Computed values

crystal; space group; case; method; remark; result
aluminium nitride (AlN); -; Ag_{Al}, charge -1, spin 1/2, about C3v symmetry, nucleus: Ag with 4 N at 2.14 to 2.18 Å, part of the defect, 2.14 Å from the atom with the most spin; DD-PBE0 on HSE06 geometries; "transition-metal guests' couplings missed their lab check; the orbital term is left out, and may be large"; silver-107 anisotropic hyperfine interaction parameter b (with A∥ = a + 2b) -28.4 MHz
(10-10)-oriented GaN whose outermost Ga atoms each carry one NH2 and whose outermost N atoms each carry one H; -; "S atom (in SH; bonded to H, and to Ga of the surface; accepting 2 H bonds from N, donating an H bond to N) of the adsorbed product of the step NH2* + H2S → SH* + NH3, coverage = 1.01/nm2"; r²SCAN ΔSCF on r²SCAN+rVV10 geometries; "not checked against measurements; the product may have lower forms"; "S 2p3/2 CLS relative to S coordinated to 2 H in an isolated H2S molecule -4.08 eV; initial-state contribution to the S 2p3/2 core-level shift relative to S bonded to 2 H in gas-phase H2S -1.40 eV; screening contribution to the S 2p3/2 binding energy shift with respect to S bound to 2 H atoms in gaseous H2S -2.68 eV"
excess B atom in non-crystalline Ta2N; -; inserted into the largest voids, then relaxed, average over sites; r2SCAN meta-GGA; "not checked against measurements; a learned potential made the glass; an estimate, as the glass settled further at some sites"; E_sol vs. bulk B -0.43 eV
polar orthorhombic (Pca21) ZrO2 with Gd on 12.5% of the cation sites and compensating vacancies on 3.12% of the O sites; -; clamped to the polar phase's (001) plane at +2% biaxial strain, in its own lowest orientation, one quasi-random Zr28Gd4O62 cell; r²SCAN+rVV10; "not checked against measurements; a more distorted form of the stress-free polar phase is lower"; total energy relative to the ferroelectric orthorhombic (Pca2_1) film -16.8 meV per formula unit
V2N; P-31m; Au on V's site, rich limits set by the pure elements or spontaneous vacancies, ignoring other compounds; PBEsol on r²SCAN geometries; not checked against measurements; "heat of solution of bulk gold at the V-rich limit 4.43 eV; heat of solution of bulk gold at the N-rich limit 2.75 eV"
OH-on-Ga, H-on-As terminated GaAs(110) at one adsorbate per top atom; -; etch step *Ga + *AsH + HF(g) + NH3(g) → *Ga-F + *AsH-H + NH3(g) (HF splitting its H-F bond over Ga and AsH, with NH3 as the proton's relay), 1.35 nm^2 surface supercell; ωB97M-V//r²SCAN+rVV10; "not checked against measurements; a better way to the gas may need less; other bonds change too; the surface is metastable, as it has a lower form"; max_(i<j) (Ej − Ei) along the reaction path, including desorption 2.38 eV
amorphous Ga-Zn oxide (Ga:Zn = 1:5); -; "O atom (bonded to 4 Zn; 3.18 Å from the defect) at an O vacancy holding two H (charge +2; as one H on metal and a hydroxyl; the missing O was bonded to 2 Ga and 1 Zn; nearest metals Ga at 1.7 Å, Zn at 2.0 Å, Ga at 2.9 Å, Zn at 3.0 Å and Ga at 3.3 Å)"; LAK on r²SCAN geometries; "such values missed their lab check; a learned potential made the glass"; ¹⁷O quadrupolar coupling constant C_Q 2.02 MHz
β-Si3N4(10-10) with 4.5 NH2 and 4.5 NH per nm²; -; "band of the antisymmetric Hf-N stretch of N bonded to two C and Hf (mixed with the rock of CH3 bonded to N; one mode per cell) at the reacting site after the step N-H* + Hf(NMe2)4 → N-Hf(NMe2)3* + HNMe2, 1.3 nm² cell"; DFT (PBEsol); "not checked against measurements; the product may have lower forms; less sure, as it couples to atoms that were held"; infrared intensity I⊥ (per cell, field perpendicular to the surface plane) 0.6 km/mol
hydrogen transfer to the surface (CH4* → CH3* + H*) on Si-terminated NbSi2(10-12) with an initial Si adatom density of 15.6 nm⁻²; -; cell cross-section 1.53 nm^2; rev-vdW-DF2; "this method missed its lab check on clean surfaces' barriers; the layer has a lower arrangement that the search missed; the layer is metastable"; "apparent activation energy relative to the gas-phase reactant 1.72 eV; ΔΔE_TS (covered − clean, each vs. gas phase) 0.75 eV"
molybdenum monophosphide (MoP); P-6m2; rhodium diffusion by exchange with a vacancy, on the P sublattice, in a pair with one P vacancy; PBEsol on r²SCAN geometries; "not checked against measurements; the host rearranges differently round the pair and the lone vacancy"; solute–vacancy binding energy (positive = attractive) 0.38 eV
one Ar atom on free-standing graphene with a trivacancy; -; bound by physisorption; rev-vdW-DF2 on r²SCAN+rVV10 geometries; -; net spin magnetisation 1 Bohr magnetons
zincblende carborundum; -; (Al_{Si} + H_{i}) complex, 3C polytype, charge 0, Cs symmetry, atom: the defect's H, with 1 C and 1 Al as neighbours; r2SCAN meta-GGA; -; "largest eigenvalue of the on-site force-constant matrix (all other atoms held fixed) 27.8 eV/Å²; on-site force constant along the intermediate principal axis (all other atoms fixed) 7.57 eV/Å²; on-site force constant along the softest direction (all other atoms fixed) 1.53 eV/Å²; ΔZPE (H − D, harmonic approximation) 85 meV"